{"formula": "AgMgPdSn intermetallic", "sg": "F4̄3m", "xc": "optB88-vdW", "D(E) averaged from about 0.2 eV below to about 0.2 eV above E_F [states/eV per atom]": 0.266, "mean magnitude of the group velocity on the Fermi surface [10⁵ m/s]": 10.21}
{"formula": "TaSiC₂", "sg": "R3̄m", "xc": "DFT (PBEsol)", "D(E) averaged from about 0.2 eV below to about 0.2 eV above E_F [states/eV per atom]": 0.258, "mean magnitude of the group velocity on the Fermi surface [10⁵ m/s]": 6.712, "arithmetic mean of the Voigt and Reuss shear moduli [GPa]": 182.4, "VRH Young's modulus [GPa]": 452.9, "c11 [GPa]": 598.9, "c12 [GPa]": 171.1}
{"formula": "VNbCB", "sg": "R3m", "xc": "DFT (PBEsol)", "D(E) averaged from about 0.2 eV below to about 0.2 eV above E_F [states/eV per atom]": 0.472, "mean magnitude of the group velocity on the Fermi surface [10⁵ m/s]": 3.698, "arithmetic mean of the Voigt and Reuss shear moduli [GPa]": 170.8, "VRH Young's modulus [GPa]": 425.5, "c11 [GPa]": 494.5, "c12 [GPa]": 164.1}
{"formula": "β-MoB2", "sg": "R-3m", "case": "+0.5% biaxial strain in the (0001) plane", "xc": "DFT (PBE)", "D(E) averaged from about 0.2 eV below to about 0.2 eV above E_F [states/eV per atom]": 0.310}
{"formula": "fcc Ca", "sg": "Fm-3m", "xc": "PBE+D4", "D(E) averaged from about 0.2 eV below to about 0.2 eV above E_F [states/eV per atom]": 1.300, "mean magnitude of the group velocity on the Fermi surface [10⁵ m/s]": 3.770, "directionally averaged bare plasma frequency [eV]": 4.173, "orientation-averaged ρλ product [10⁻¹⁶ Ω m²]": 12.03}
{"formula": "Nb₄Al₂CN", "sg": "P3̄m1", "xc": "revPBE", "D(E) averaged from about 0.2 eV below to about 0.2 eV above E_F [states/eV per atom]": 0.403}
{"formula": "fluorite-type CoSi₂", "sg": "Fm3̄m", "case": "uniaxial strain ε = +0.75% along [001]", "xc": "DFT (PBEsol)", "D(E) averaged from about 0.2 eV below to about 0.2 eV above E_F [states/eV per atom]": 0.340, "mean magnitude of the group velocity on the Fermi surface [10⁵ m/s]": 7.512, "directionally averaged bare plasma frequency [eV]": 6.428, "intraband plasma frequency ω_p (E ∥ ab) [eV]": 6.408, "ħω_p,c [eV]": 6.467, "orientation-averaged ρλ product [10⁻¹⁶ Ω m²]": 9.296, "experimental value": "unstrained CoSi2 (Fm-3m): plasma energy 5.8 eV (optical)"}
{"formula": "RuWMo₂ intermetallic", "sg": "Fm3̄m", "xc": "DFT (PBE)", "D(E) averaged from about 0.2 eV below to about 0.2 eV above E_F [states/eV per atom]": 1.305, "mean magnitude of the group velocity on the Fermi surface [10⁵ m/s]": 3.821}